First-principles data

H|Si1Ge2Si1|CH3 at +1.9% strain with 21×10¹² electrons per cm²; Quantum ESPRESSO (PBE, charged gate); Stark shift of the band gap -27 meV; gate voltage 2.56 V; capacitance-equivalent thickness t_CET 1.74 nm
Br|Ge3Si2|Br at −1.5% strain with 20×10¹² electrons per cm²; our DFT code (LDA, charged gate); Stark shift of the band gap 162 meV; capacitance-equivalent thickness t_CET 1.56 nm
Cl/Si3/H slab at electron sheet density n_s = 1.2×10¹³ cm⁻²; our DFT code (LDA, rigid bands); Stark shift of the band gap 19 meV; capacitance-equivalent thickness t_CET 1.58 nm
H/Ge2/CH3 at 2.2% tensile strain and an electron concentration of 7.5×10¹² cm⁻²; DFT (r2SCAN); Stark shift of the band gap -19 meV; gate voltage 1.13 V; capacitance-equivalent thickness t_CET 2.19 nm
H/Ge5/H slab at an electron doping level of 5×10¹² cm⁻²; VASP (PBE, rigid bands); Stark shift of the band gap -42 meV
H|Si3|H at −1.5% strain with 8×10¹² holes per cm²; our DFT code (LDA, rigid bands); Stark shift of the band gap -13 meV
Cl|Si1Ge4Si1|NC at +2% strain with 24.5×10¹² holes per cm²; VASP (PBE, rigid bands); Stark shift of the band gap -45 meV; gate voltage -2.67 V; capacitance-equivalent thickness t_CET 1.71 nm
F|Si2Ge1|H at +1% strain with 20×10¹² holes per cm²; DFT (r2SCAN); Stark shift of the band gap -80 meV
ultrathin F–Ge2–H layer compressed by 2.5% with 1.5×10¹³ added electrons per square centimeter; DFT (r2SCAN); Stark shift of the band gap 16 meV
CN|Ge2|H at −2.5% strain with 25×10¹² electrons per cm²; our DFT code (LDA, rigid bands); Stark shift of the band gap 11 meV; gate voltage -1.26 V; capacitance-equivalent thickness t_CET 1.82 nm
CN|Ge2Si1|H at −0.48% strain with 6×10¹² holes per cm²; VASP (PBE, rigid bands); Stark shift of the band gap 71 meV; gate voltage -4.54 V; capacitance-equivalent thickness t_CET 1.87 nm
H|Si2|H at −1% strain with 20×10¹² holes per cm²; our DFT code (LDA, rigid bands); Stark shift of the band gap -5 meV; gate voltage -1.92 V; capacitance-equivalent thickness t_CET 1.67 nm
Cl|Si1Ge2Si2|F at +2% strain with 25×10¹² electrons per cm²; Quantum ESPRESSO (PBE, charged gate); Stark shift of the band gap -27 meV; gate voltage 1.54 V; capacitance-equivalent thickness t_CET 1.60 nm
H|Ge1Si1|H at +2.5% strain with 15×10¹² electrons per cm²; our DFT code (LDA, rigid bands); Stark shift of the band gap 5 meV
Br|Si4|H at +1.5% strain with 16×10¹² holes per cm²; VASP (PBE, rigid bands); Stark shift of the band gap 33 meV; capacitance-equivalent thickness t_CET 1.53 nm
Br/Si2/H stack (strain +1%, 1.65e13 holes/cm²); VASP (PBE, rigid bands); Stark shift of the band gap 31 meV
CCH|Ge1Si1|H at +0.5% strain with 11×10¹² electrons per cm²; Quantum ESPRESSO (PBE, charged gate); Stark shift of the band gap 49 meV
Br|Si2Ge1|CH3 at +1% strain with 5×10¹² holes per cm²; VASP (PBE, rigid bands); Stark shift of the band gap -87 meV
H/Si2/Br at −1.5% strain and a hole density of 2×10¹³ cm⁻²; DFT (r2SCAN); Stark shift of the band gap -38 meV; gate voltage -1.68 V; capacitance-equivalent thickness t_CET 1.72 nm
H|Ge1Si2|CN at +2% strain with 11.5×10¹² electrons per cm²; Quantum ESPRESSO (PBE, charged gate); Stark shift of the band gap 74 meV; gate voltage 1.66 V; capacitance-equivalent thickness t_CET 1.74 nm
H|Si5|H with 12.5×10¹² holes per cm²; VASP (PBE, rigid bands); Stark shift of the band gap -50 meV; gate voltage -1.15 V; capacitance-equivalent thickness t_CET 1.85 nm
F|Si3|H at +1.5% strain with 15×10¹² holes per cm²; VASP (PBE, rigid bands); Stark shift of the band gap 30 meV
H|Si3|Cl at −2% strain with 19.5×10¹² electrons per cm²; VASP (PBE, rigid bands); Stark shift of the band gap -46 meV
H|Si2|H at +3% strain with 14.5×10¹² holes per cm²; VASP (PBE, rigid bands); Stark shift of the band gap -6 meV; gate voltage -1.65 V; capacitance-equivalent thickness t_CET 1.71 nm